When ZrSn2S2Se4 [P-3m1] is calculated with rVV10, the computed direct band gap is 0.568 eV. We ran DFT-HSE06 on Mg3 O4 Zn1 [Pmmm] ((001) biaxial strain, ε = +1.2%) and found that its computed direct band gap is 5.280 eV.